Calculated properties

LDA run on tetragonal ordered ZnTe0.5S0.5 [No. 115] finished: electron effective mass = 0.09 m_e